Calculated properties

With HSE06 hybrid DFT, we obtain for Bi₂W₃O₁₂ (C2/c) a net magnetic moment of 0.00 μB per atom.